{"formula": "reaction Mo((CH3)3CN)2Cl2(g) + 2 SiH(CH3)3(g) → Mo(s) + 2 SiCl(CH3)3(g) + 2 CH3C(CH2)CH3(g) + 2 H2(g) + N2(g)", "xc": "r²SCAN+rVV10//rev-vdW-DF2", "remark": "this method missed its lab check, putting depositions too far uphill", "ΔE_elec of reaction [eV]": 1.02, "thermodynamic driving force as ΔG of reaction at 200 °C, each gas at 1 bar [eV]": -2.10, "thermodynamic driving force as ΔG of reaction at 300 °C, each gas at 1 bar [eV]": -2.66, "thermodynamic driving force as ΔG of reaction at 400 °C, each gas at 1 bar [eV]": -3.22}
{"formula": "the reaction Ir(CH2CHCHCH2)Cp(g) + 47/2 H2O2(g) → Ir(s) + 9 CO2(g) + 29 H2O(g)", "xc": "RPBE//rev-vdW-DF2", "remark": "this method missed its lab check, putting depositions too far uphill", "ΔE_elec of reaction [eV]": -76.10, "thermodynamic driving force as ΔG of reaction at 200 °C, each gas at 1 bar [eV]": -85.19, "thermodynamic driving force as ΔG of reaction at 300 °C, each gas at 1 bar [eV]": -87.00, "thermodynamic driving force as ΔG of reaction at 400 °C, each gas at 1 bar [eV]": -88.75}
{"formula": "reaction Ru(Me-amd)2(CO)2(g) + 2/5 (CH3)3CNH2(g) → Ru(s) + 16/5 CH3NHCHCH2(g) + 2 CO(g) + 3/5 N2(g)", "case": "Me-amd: N,N'-dimethylacetamidinate", "xc": "rev-vdW-DF2", "remark": "this method missed its lab check, putting depositions too far uphill", "ΔE_elec of reaction [eV]": 3.86, "thermodynamic driving force as ΔG of reaction at 200 °C, each gas at 1 bar [eV]": 0.46, "thermodynamic driving force as ΔG of reaction at 300 °C, each gas at 1 bar [eV]": -0.19, "thermodynamic driving force as ΔG of reaction at 400 °C, each gas at 1 bar [eV]": -0.84}
{"formula": "the reaction Ta(CH3)3Cl2(g) + 5 SiH2I2(g) → TaSi2(s) + 5/2 SiI4(g) + 1/2 SiCl2(g) + 3 H2(g) + 3 CH4(g) + HCl(g)", "xc": "optB88-vdW//rev-vdW-DF2", "remark": "this method missed its lab check, putting depositions too far uphill", "ΔE_elec of reaction [eV]": -2.13, "thermodynamic driving force as ΔG of reaction at 200 °C, each gas at 1 bar [eV]": -3.59, "thermodynamic driving force as ΔG of reaction at 300 °C, each gas at 1 bar [eV]": -3.91, "thermodynamic driving force as ΔG of reaction at 400 °C, each gas at 1 bar [eV]": -4.23}
{"formula": "reaction 8 Al(C2H5)3(g) + RuCl2(CO)3(g) → RuAl6(s) + 2 AlCl(g) + 12 C2H4(g) + 12 C2H6(g) + 3 CO(g)", "xc": "r²SCAN+rVV10//rev-vdW-DF2", "remark": "this method missed its lab check, putting depositions too far uphill", "ΔE_elec of reaction [eV]": 3.57, "thermodynamic driving force as ΔG of reaction at 200 °C, each gas at 1 bar [eV]": -9.21, "thermodynamic driving force as ΔG of reaction at 300 °C, each gas at 1 bar [eV]": -11.69, "thermodynamic driving force as ΔG of reaction at 400 °C, each gas at 1 bar [eV]": -14.10}
{"formula": "reaction 3/2 Al(C2H5)3(g) + 1/2 [RhCl(CO)2]2(g) → RhAl(s) + 1/2 Al(C2H5)Cl2(g) + 2 C2H4(g) + 2 C2H6(g) + 2 CO(g)", "xc": "optB88-vdW//rev-vdW-DF2", "remark": "this method missed its lab check, putting depositions too far uphill", "ΔE_elec of reaction [eV]": -1.27, "thermodynamic driving force as ΔG of reaction at 200 °C, each gas at 1 bar [eV]": -4.24, "thermodynamic driving force as ΔG of reaction at 300 °C, each gas at 1 bar [eV]": -4.81, "thermodynamic driving force as ΔG of reaction at 400 °C, each gas at 1 bar [eV]": -5.37}
{"formula": "the reaction Ti(N(CH3)2)3Cp(g) + 2 SiH2Cl2(g) → TiSi2(s) + CpH(g) + 3 CH3NCH2(g) + H2(g) + 4 HCl(g)", "xc": "RPBE//rev-vdW-DF2", "remark": "this method missed its lab check, putting depositions too far uphill", "ΔE_elec of reaction [eV]": 5.91, "thermodynamic driving force as ΔG of reaction at 200 °C, each gas at 1 bar [eV]": 1.34, "thermodynamic driving force as ΔG of reaction at 300 °C, each gas at 1 bar [eV]": 0.51, "thermodynamic driving force as ΔG of reaction at 400 °C, each gas at 1 bar [eV]": -0.33}
{"formula": "the reaction IrH(PF3)4(g) + 5/2 [AlCl3]2(g) + 13 H2(g) → IrAl(s) + 4 AlF3(g) + 15 HCl(g) + 4 PH3(g)", "xc": "r²SCAN+rVV10//rev-vdW-DF2", "remark": "this method missed its lab check, putting depositions too far uphill", "ΔE_elec of reaction [eV]": 10.63, "thermodynamic driving force as ΔG of reaction at 200 °C, each gas at 1 bar [eV]": 4.77, "thermodynamic driving force as ΔG of reaction at 300 °C, each gas at 1 bar [eV]": 3.57, "thermodynamic driving force as ΔG of reaction at 400 °C, each gas at 1 bar [eV]": 2.41}
{"formula": "reaction Rh(CH2CHCH2)(CO)2(g) + 1/2 CH3OH(g) → Rh(s) + CH3CHCH2(g) + 1/2 HCHO(g) + 2 CO(g)", "xc": "r²SCAN+rVV10//rev-vdW-DF2", "remark": "this method missed its lab check, putting depositions too far uphill", "ΔE_elec of reaction [eV]": 1.36, "thermodynamic driving force as ΔG of reaction at 200 °C, each gas at 1 bar [eV]": -0.14, "thermodynamic driving force as ΔG of reaction at 300 °C, each gas at 1 bar [eV]": -0.42, "thermodynamic driving force as ΔG of reaction at 400 °C, each gas at 1 bar [eV]": -0.69}
{"formula": "the reaction Pt(acac)2(g) + 3 SiH2Cl2(g) → PtSi(s) + 2 CH3C(O)CHCCH2(g) + 2 SiCl2(g) + H2(g) + 2 HCl(g) + 2 H2O(g)", "case": "acac: acetylacetonate", "xc": "RPBE//rev-vdW-DF2", "remark": "this method missed its lab check, putting depositions too far uphill", "ΔE_elec of reaction [eV]": 4.57, "thermodynamic driving force as ΔG of reaction at 200 °C, each gas at 1 bar [eV]": 0.40, "thermodynamic driving force as ΔG of reaction at 300 °C, each gas at 1 bar [eV]": -0.41, "thermodynamic driving force as ΔG of reaction at 400 °C, each gas at 1 bar [eV]": -1.21}
{"formula": "reaction 2 Ni(iPr-dad)2(g) + 1/2 Si2Cl6(g) → Ni2Si(s) + 4 CH3CHCH2(g) + 4 CH3CN(g) + 4 C2H2(g) + 4 HCN(g) + 13/2 H2(g) + 3 HCl(g)", "case": "iPr-dad: 1,4-diisopropyl-1,4-diazabutadiene", "xc": "optB88-vdW//rev-vdW-DF2", "remark": "this method missed its lab check, putting depositions too far uphill", "ΔE_elec of reaction [eV]": 24.56, "thermodynamic driving force as ΔG of reaction at 200 °C, each gas at 1 bar [eV]": 4.04, "thermodynamic driving force as ΔG of reaction at 300 °C, each gas at 1 bar [eV]": 0.40, "thermodynamic driving force as ΔG of reaction at 400 °C, each gas at 1 bar [eV]": -3.25}
{"formula": "reaction W(C₆H₆)₂(gas) + 2/3 Si₃H₈(gas) ⟶ WSi₂(solid) + 2 C₆H₆(gas) + 8/3 H₂(gas)", "xc": "optB88-vdW//rev-vdW-DF2", "remark": "this method missed its lab check, putting depositions too far uphill", "ΔE_elec of reaction [eV]": -3.69, "thermodynamic driving force as ΔG of reaction at 200 °C, each gas at 1 bar [eV]": -5.36, "thermodynamic driving force as ΔG of reaction at 300 °C, each gas at 1 bar [eV]": -5.69, "thermodynamic driving force as ΔG of reaction at 400 °C, each gas at 1 bar [eV]": -6.02}
{"formula": "the reaction 3 Ir(CH2CHCH2)3(g) + 10 SiH3Cl(g) → Ir3Si5(s) + 9 CH3CHCH2(g) + 5 SiCl2(g) + 21/2 H2(g)", "xc": "RPBE//rev-vdW-DF2", "remark": "this method missed its lab check, putting depositions too far uphill", "ΔE_elec of reaction [eV]": -6.34, "thermodynamic driving force as ΔG of reaction at 200 °C, each gas at 1 bar [eV]": -14.41, "thermodynamic driving force as ΔG of reaction at 300 °C, each gas at 1 bar [eV]": -16.06, "thermodynamic driving force as ΔG of reaction at 400 °C, each gas at 1 bar [eV]": -17.71}
{"formula": "the reaction 1/2 [Cu(iPr-amd)]2(g) + 3 Al(CH3)3(g) → CuAl2(s) + Al(iPr-amd)(CH3)2(g) + 7/4 C2H4(g) + 7/2 CH4(g)", "case": "iPr-amd: N,N'-diisopropylacetamidinate", "xc": "r²SCAN+rVV10//rev-vdW-DF2", "remark": "this method missed its lab check, putting depositions too far uphill", "ΔE_elec of reaction [eV]": -3.21, "thermodynamic driving force as ΔG of reaction at 200 °C, each gas at 1 bar [eV]": -4.21, "thermodynamic driving force as ΔG of reaction at 300 °C, each gas at 1 bar [eV]": -4.43, "thermodynamic driving force as ΔG of reaction at 400 °C, each gas at 1 bar [eV]": -4.63}
{"formula": "reaction Rh(CH2CHCH2)3(g) → Rh(s) + 21/4 C(s) + 15/4 CH4(g)", "xc": "r²SCAN+rVV10//rev-vdW-DF2", "remark": "this method missed its lab check, putting depositions too far uphill", "ΔE_elec of reaction [eV]": -5.40, "thermodynamic driving force as ΔG of reaction at 200 °C, each gas at 1 bar [eV]": -7.09, "thermodynamic driving force as ΔG of reaction at 300 °C, each gas at 1 bar [eV]": -7.41, "thermodynamic driving force as ΔG of reaction at 400 °C, each gas at 1 bar [eV]": -7.71}
{"formula": "reaction TiBr4(g) + 3 Al(CH3)3(g) → Al3Ti(s) + 5/2 C2H6(g) + 4 CH3Br(g)", "xc": "r²SCAN+rVV10//rev-vdW-DF2", "remark": "this method missed its lab check, putting depositions too far uphill", "ΔE_elec of reaction [eV]": 2.26, "thermodynamic driving force as ΔG of reaction at 200 °C, each gas at 1 bar [eV]": 1.98, "thermodynamic driving force as ΔG of reaction at 300 °C, each gas at 1 bar [eV]": 1.87, "thermodynamic driving force as ΔG of reaction at 400 °C, each gas at 1 bar [eV]": 1.78}
{"formula": "overall reaction Ni(CH₂CHCH₂)₂ (g) + Si₂H₆ (g) → NiSi₂ (s) + 3C₂H₂ (g) + 5H₂ (g)", "xc": "RPBE//rev-vdW-DF2", "remark": "this method missed its lab check, putting depositions too far uphill", "ΔE_elec of reaction [eV]": 4.77, "thermodynamic driving force as ΔG of reaction at 200 °C, each gas at 1 bar [eV]": 0.44, "thermodynamic driving force as ΔG of reaction at 300 °C, each gas at 1 bar [eV]": -0.32, "thermodynamic driving force as ΔG of reaction at 400 °C, each gas at 1 bar [eV]": -1.09}
{"formula": "reaction MoF₅(g) + 13/2 SiH₃Cl(g) → MoSi₂(s) + 5/4 SiF₄(g) + 13/4 SiCl₂(g) + 39/4 H₂(g)", "xc": "r²SCAN+rVV10//rev-vdW-DF2", "remark": "this method missed its lab check, putting depositions too far uphill", "ΔE_elec of reaction [eV]": -2.50, "thermodynamic driving force as ΔG of reaction at 200 °C, each gas at 1 bar [eV]": -6.29, "thermodynamic driving force as ΔG of reaction at 300 °C, each gas at 1 bar [eV]": -6.98, "thermodynamic driving force as ΔG of reaction at 400 °C, each gas at 1 bar [eV]": -7.69}
{"formula": "reaction 11/2 AlH3(N(CH3)3)(g) + TaCl5(g) → Al3Ta(s) + 5/2 AlHCl2(g) + 11/2 N(CH3)3(g) + 7 H2(g)", "xc": "r²SCAN+rVV10//rev-vdW-DF2", "remark": "this method missed its lab check, putting depositions too far uphill", "ΔE_elec of reaction [eV]": -1.32, "thermodynamic driving force as ΔG of reaction at 200 °C, each gas at 1 bar [eV]": -6.78, "thermodynamic driving force as ΔG of reaction at 300 °C, each gas at 1 bar [eV]": -7.83, "thermodynamic driving force as ΔG of reaction at 400 °C, each gas at 1 bar [eV]": -8.88}
{"formula": "reaction 2 RhCp(CO)2(g) + 11 AlH(CH3)2(g) → Rh2Al9(s) + 2 AlCp(g) + 5/2 C2H2(g) + 4 CO(g) + 2 H2(g) + 17 CH4(g)", "xc": "RPBE//rev-vdW-DF2", "remark": "this method missed its lab check, putting depositions too far uphill", "ΔE_elec of reaction [eV]": -9.89, "thermodynamic driving force as ΔG of reaction at 200 °C, each gas at 1 bar [eV]": -15.16, "thermodynamic driving force as ΔG of reaction at 300 °C, each gas at 1 bar [eV]": -16.35, "thermodynamic driving force as ΔG of reaction at 400 °C, each gas at 1 bar [eV]": -17.49}
{"formula": "reaction Co(acac)2(g) + 2 SiH3Cl(g) → CoSi2(s) + 3 C2H2(g) + 4 CO(g) + 6 H2(g) + 2 HCl(g)", "case": "acac: acetylacetonate", "xc": "r²SCAN+rVV10//rev-vdW-DF2", "remark": "this method missed its lab check, putting depositions too far uphill", "ΔE_elec of reaction [eV]": 14.59, "thermodynamic driving force as ΔG of reaction at 200 °C, each gas at 1 bar [eV]": 5.10, "thermodynamic driving force as ΔG of reaction at 300 °C, each gas at 1 bar [eV]": 3.43, "thermodynamic driving force as ΔG of reaction at 400 °C, each gas at 1 bar [eV]": 1.75}
{"formula": "reaction 2 RuCl2(CO)3(g) + 13/3 SiH3N(CH3)2(g) → Ru2Si3(s) + 4/3 SiHCl3(g) + 13/3 CH3NCH2(g) + 6 CO(g) + 8 H2(g)", "xc": "RPBE//rev-vdW-DF2", "remark": "this method missed its lab check, putting depositions too far uphill", "ΔE_elec of reaction [eV]": 3.42, "thermodynamic driving force as ΔG of reaction at 200 °C, each gas at 1 bar [eV]": -5.90, "thermodynamic driving force as ΔG of reaction at 300 °C, each gas at 1 bar [eV]": -7.56, "thermodynamic driving force as ΔG of reaction at 400 °C, each gas at 1 bar [eV]": -9.23}
{"formula": "the reaction Co(iPr-dad)2(g) + SiH3N(CH3)2(g) → CoSi(s) + 2 CH3CH(CH3)NCCHNC(CH3)CH3(g) + CH3NCH2(g) + 4 H2(g)", "case": "iPr-dad: 1,4-diisopropyl-1,4-diazabutadiene", "xc": "optB88-vdW//rev-vdW-DF2", "remark": "this method missed its lab check, putting depositions too far uphill", "ΔE_elec of reaction [eV]": 4.13, "thermodynamic driving force as ΔG of reaction at 200 °C, each gas at 1 bar [eV]": -0.19, "thermodynamic driving force as ΔG of reaction at 300 °C, each gas at 1 bar [eV]": -0.94, "thermodynamic driving force as ΔG of reaction at 400 °C, each gas at 1 bar [eV]": -1.69}
{"formula": "reaction Sc(acac)3(g) + 6 AlH3(N(CH3)3)(g) → Al3Sc(s) + 3 AlH2(acac)(g) + 6 N(CH3)3(g) + 6 H2(g)", "case": "acac: acetylacetonate", "xc": "r²SCAN+rVV10//rev-vdW-DF2", "remark": "this method missed its lab check, putting depositions too far uphill", "ΔE_elec of reaction [eV]": 1.13, "thermodynamic driving force as ΔG of reaction at 200 °C, each gas at 1 bar [eV]": -4.14, "thermodynamic driving force as ΔG of reaction at 300 °C, each gas at 1 bar [eV]": -5.15, "thermodynamic driving force as ΔG of reaction at 400 °C, each gas at 1 bar [eV]": -6.16}